compound  space group  case  method  remark  result  lab value
Zr$_2$HfC$_2$N  P$\bar{3}$m1  at the lattice parameters of Zr$_2$NbC$_2$N  vdW-DF-cx  -  mean density of states in a window of roughly ±0.2 eV centred on E$_F$ 0.172 states/eV per atom  -
Ru-Au compound RuAu$_3$  Cmmm  -  DFT (PBEsol)  -  mean density of states in a window of roughly ±0.2 eV centred on E$_F$ 0.743 states/eV per atom; mean carrier speed at the Fermi energy 3.749 10⁵ m/s; Hill shear modulus 57.12 GPa; isotropic Young's modulus in the Voigt–Reuss–Hill (VRH) scheme 156.9 GPa; Drude plasma energy ħω_p averaged over directions 5.082 eV; ⟨ρλ⟩ (orientational average) 10.68 10⁻¹⁶ Ω m²  -
Y$_2$SbTe  R3m  -  r2SCAN meta-GGA  -  mean density of states in a window of roughly ±0.2 eV centred on E$_F$ 0.607 states/eV per atom; mean carrier speed at the Fermi energy 3.504 10⁵ m/s; Drude plasma energy ħω_p averaged over directions 2.881 eV; ab-plane unscreened plasma frequency 3.336 eV; Drude plasma frequency for light polarized along c 1.629 eV; ⟨ρλ⟩ (orientational average) 23.27 10⁻¹⁶ Ω m²  -
ZrAgCu  I4mm  -  sX-LDA  -  mean density of states in a window of roughly ±0.2 eV centred on E$_F$ 0.360 states/eV per atom; mean carrier speed at the Fermi energy 4.447 10⁵ m/s  -
ScO2  P-1  +3% uniaxial strain along [001], other dimensions held  WC  -  mean density of states in a window of roughly ±0.2 eV centred on E$_F$ 0.323 states/eV per atom  -
CaAu$_4$P$_2$ (calcium gold phosphide)  R$\bar{3}$m  -  DFT-LDA  -  mean density of states in a window of roughly ±0.2 eV centred on E$_F$ 0.203 states/eV per atom  -
NiSb$_2$ (nickel antimonide)  Pnnm  -  DFT (PBEsol)  -  mean density of states in a window of roughly ±0.2 eV centred on E$_F$ 0.423 states/eV per atom; Drude plasma energy ħω_p averaged over directions 5.171 eV  -
LaTaSi$_3$ (lanthanum tantalum silicide)  P6$_3$/mmc  -  v2-sregTM  -  mean density of states in a window of roughly ±0.2 eV centred on E$_F$ 0.441 states/eV per atom  -
Ta-Cu-Al compound TaCu$_5$Al$_4$  P4/mmm  at the lattice parameters of TaRu$_5$Al$_4$  DFT (PBEsol)  -  mean density of states in a window of roughly ±0.2 eV centred on E$_F$ 0.274 states/eV per atom  -
Ti-Rh-Ag compound Ti$_4$RhAg  P4/mmm  -  rev-vdW-DF2  -  mean density of states in a window of roughly ±0.2 eV centred on E$_F$ 0.604 states/eV per atom  -
Ti-V-Ni compound Ti$_2$V$_3$Ni  R$\bar{3}$m  -  DFT (PBEsol)  -  mean density of states in a window of roughly ±0.2 eV centred on E$_F$ 0.935 states/eV per atom; Hill shear modulus 73.28 GPa; isotropic Young's modulus in the Voigt–Reuss–Hill (VRH) scheme 192.9 GPa; second-order elastic constant C$_{11}$ 258.4 GPa; second-order elastic constant C$_{12}$ 122.8 GPa; second-order elastic constant C$_{13}$ 129.9 GPa  -
Hf$_2$ZrVN$_4$ (hafnium zirconium vanadium nitride)  P4mm  -  HSE06 hybrid DFT  not the ground state  mean density of states in a window of roughly ±0.2 eV centred on E$_F$ 0.189 states/eV per atom; degree of spin polarisation around E$_F$ -0.72 %  -
Zr-Zn compound Zr$_2$Zn  I4/mmm  -  optB86b-vdW  -  mean density of states in a window of roughly ±0.2 eV centred on E$_F$ 1.094 states/eV per atom; mean carrier speed at the Fermi energy 3.281 10⁵ m/s  -
Sc2Ag2C  R-3m  -  r2SCAN+D3(BJ)+SOC  -  mean density of states in a window of roughly ±0.2 eV centred on E$_F$ 0.404 states/eV per atom  -
Mo-Cr compound MoCr$_7$  I4/mmm  biaxially strained by +2% in the (001) plane, cell otherwise fixed  DFT (PBEsol)  -  mean density of states in a window of roughly ±0.2 eV centred on E$_F$ 0.752 states/eV per atom; elastic strain energy 18.74 meV atom⁻¹; half-trace of the in-plane stress tensor (compression negative) 12.18 GPa  -
SnSi$_7$ (tin silicide)  R3  at the lattice parameters of GeSi$_7$  r2SCAN meta-GGA  -  mean density of states in a window of roughly ±0.2 eV centred on E$_F$ 0.062 states/eV per atom  -
Ca$_2$LaC$_2$ (calcium lanthanum carbide)  R$\bar{3}$m  at the lattice parameters of Ca$_2$LaN$_2$  r2SCAN+rVV10  -  mean density of states in a window of roughly ±0.2 eV centred on E$_F$ 1.453 states/eV per atom  -
Ca-Pt-Ag compound Ca$_6$PtAg  Amm2  uniaxially strained by +2.25% along [010], zero transverse strain  r2SCAN meta-GGA  -  mean density of states in a window of roughly ±0.2 eV centred on E$_F$ 0.691 states/eV per atom; elastic strain energy 2.197 meV atom⁻¹; σ (uniaxial, tension positive) 0.999 GPa  -
TiNbMoN$_3$ (titanium niobium molybdenum nitride)  Cm  -  r2SCAN meta-GGA  -  mean density of states in a window of roughly ±0.2 eV centred on E$_F$ 0.150 states/eV per atom  -
Pt3SeS3Te2  P3m1  -1.2% biaxial strain in the (0001) plane  optB88-vdW  -  mean density of states in a window of roughly ±0.2 eV centred on E$_F$ 0.311 states/eV per atom  -
SrAg2O2  P-3m1  -  DFT (PBEsol)  -  mean density of states in a window of roughly ±0.2 eV centred on E$_F$ 0.504 states/eV per atom; Hill shear modulus 28.92 GPa; isotropic Young's modulus in the Voigt–Reuss–Hill (VRH) scheme 78.97 GPa; second-order elastic constant C$_{11}$ 135.6 GPa; second-order elastic constant C$_{12}$ 67.45 GPa; second-order elastic constant C$_{13}$ 88.69 GPa  -
ZrV5Ga2N2  Amm2  -  WC  -  mean density of states in a window of roughly ±0.2 eV centred on E$_F$ 0.800 states/eV per atom  -
Ta-W compound Ta$_4$W$_3$  I4/mmm  -  MS-PBEl  -  mean density of states in a window of roughly ±0.2 eV centred on E$_F$ 0.854 states/eV per atom  -
Ta-Ni-Al compound Ta$_4$NiAl  I422  at the lattice parameters of Zr$_4$NiAl  DFT-LDA  -  mean density of states in a window of roughly ±0.2 eV centred on E$_F$ 0.987 states/eV per atom  -
Sc$_3$HfAl$_2$C$_2$ (scandium hafnium aluminum carbide)  P3m1  at the lattice parameters of Sc$_3$HfSn$_2$C$_2$  mBEEF  -  mean density of states in a window of roughly ±0.2 eV centred on E$_F$ 0.451 states/eV per atom  -
Rh2PtSn  P4/mmm  -  r2SCAN+SOC  -  mean density of states in a window of roughly ±0.2 eV centred on E$_F$ 0.748 states/eV per atom; mean carrier speed at the Fermi energy 3.576 10⁵ m/s  -
Ge5C  P3m1  -  r2SCAN meta-GGA  -  mean density of states in a window of roughly ±0.2 eV centred on E$_F$ 0.072 states/eV per atom  -
Au  -  -0.75% [111] uniaxial strain  r2SCAN+D4  -  mean density of states in a window of roughly ±0.2 eV centred on E$_F$ 0.269 states/eV per atom; mean carrier speed at the Fermi energy 14.29 10⁵ m/s; Drude plasma energy ħω_p averaged over directions 9.204 eV; ab-plane unscreened plasma frequency 9.197 eV; Drude plasma frequency for light polarized along c 9.217 eV; ⟨ρλ⟩ (orientational average) 8.409 10⁻¹⁶ Ω m²  unstrained Au (Fm-3m): plasma energy = 9.06 eV (Drude fit to measured dielectric function), plasma energy = 9.1 eV (Drude plasma energy), plasma energy = 9 eV (approximate, Drude plasma energy)
TiNi$_2$As$_2$ (titanium nickel arsenide)  P$\bar{3}$m1  -  DFT-LDA  -  mean density of states in a window of roughly ±0.2 eV centred on E$_F$ 0.796 states/eV per atom  -
Hf-Ni-Ga compound Hf$_2$NiGa  P4/mmm  -  DFT (PBEsol)  -  mean density of states in a window of roughly ±0.2 eV centred on E$_F$ 0.841 states/eV per atom; mean carrier speed at the Fermi energy 3.191 10⁵ m/s; Hill shear modulus 46.54 GPa; isotropic Young's modulus in the Voigt–Reuss–Hill (VRH) scheme 125.6 GPa; second-order elastic constant C$_{11}$ 181.3 GPa; second-order elastic constant C$_{12}$ 109.7 GPa  -
ZrTiSi (zirconium titanium silicide)  I4/mmm  biaxial ε$_∥$ = -1.2%, (001) plane  WC  -  mean density of states in a window of roughly ±0.2 eV centred on E$_F$ 0.876 states/eV per atom  -
Fe-Pd compound FePd  I4$_1$/amd  biaxial ε$_∥$ = +0.5%, (001) plane  DFT-LDA  -  mean density of states in a window of roughly ±0.2 eV centred on E$_F$ 1.035 states/eV per atom; mean carrier speed at the Fermi energy 2.883 10⁵ m/s; degree of spin polarisation around E$_F$ -71.46 %; highest spin magnetic moment among all atomic sites 2.726 Bohr magnetons; elastic strain energy 0.485 meV atom⁻¹; half-trace of the in-plane stress tensor (compression negative) 1.187 GPa  unstrained FePd (P4/mmm): ordered moment = 2.9 μB (for Fe, neutron diffraction)